First-principles data

Crystal  Case  Method  Remark  Result
amorphous HfO2 with 6.7 OH/nm²  reaction C3H9OSi* + H* → C3H10OSi at a full inhibitor layer of methoxytrimethylsilane (bound by SiMe3(OMe) + H* → SiC3H9* + CH4O; 2.5 per nm²), 1.19 nm² supercell  transition-state theory on r2SCAN+rVV10  this method missed its lab check on layers' densities and losses; one patch of a glass that a learned potential made  log10 of the net rate per site in s⁻¹ at 150 °C, ignoring competing reactions -7.8; log10 of the net rate per site in s⁻¹ at 250 °C, ignoring competing reactions -2.9; log10 of the net rate per site in s⁻¹ at 350 °C, ignoring competing reactions 0.5; log10 of the net rate per site in s⁻¹ at 450 °C, ignoring competing reactions 2.9
amorphous SiO2 with 4.1 OH per nm²  reaction Ru(dmbd)(CO)3 → Ru(dmbd)(CO)2* + CO (Ru(dmbd)(CO)3 = tricarbonyl(2,3-dimethylbutadiene)ruthenium) at a full inhibitor layer of bis(dimethylamino)dimethylsilane (bound by SiMe2(NMe2)2 + H* → SiC4H12N* + C2H7N; 2.1 per nm²), 1.45 nm² cell, gas at 10 Pa  transition-state theory on rev-vdW-DF2//r2SCAN+rVV10  not checked against measurements; one patch of a glass that a learned potential made; the slab has a lower form; with estimated vibrations  log10 of the net rate per site in s⁻¹ at 150 °C, ignoring competing reactions -24.7; log10 of the net rate per site in s⁻¹ at 250 °C, ignoring competing reactions -20.7; log10 of the net rate per site in s⁻¹ at 350 °C, ignoring competing reactions -17.9
clean TiN (100) facet  reaction Ru(tmm)(CO)3 → Ru(tmm)(CO)2* + CO* (Ru(tmm)(CO)3 = tricarbonyl(trimethylenemethane)ruthenium) at a full inhibitor layer of methanethiol (bound by MeSH → CH3S* + ½ H2; 6.2 per nm²), less one molecule per cell,, in-plane cell area 1.78 nm², pressure of the gas 10 Pa  transition-state theory on optB88-vdW//r2SCAN+rVV10  not checked against measurements; an unconfirmed saddle; other bonds change too; with estimated vibrations  log10 of the net rate per site in s⁻¹ at 150 °C, ignoring competing reactions -25.7; log10 of the net rate per site in s⁻¹ at 250 °C, ignoring competing reactions -21.3; log10 of the net rate per site in s⁻¹ at 350 °C, ignoring competing reactions -18.8
amorphous Al2O3 with 7.2 OH/nm²  reaction acetone → C3H5O* + H* (as an enolate), in-plane cell area 1.11 nm², pressure of the gas 10 Pa  transition-state theory on ωB97M-V//r2SCAN+rVV10  r2SCAN+rVV10 missed its lab check on sticking probabilities; a lower path may exist; includes a surface proton's move; one patch of a glass that a learned potential made; other bonds change too; the product can fall back, so it assumes a further step that takes 1 s; the slab has a lower form; with estimated vibrations  log10 of the net rate per site in s⁻¹ at 150 °C, ignoring competing reactions -8.3; log10 of the net rate per site in s⁻¹ at 250 °C, ignoring competing reactions -9.7; log10 of the net rate per site in s⁻¹ at 350 °C, ignoring competing reactions -10.6; log10 of the net rate per site in s⁻¹ at 450 °C, ignoring competing reactions -11.2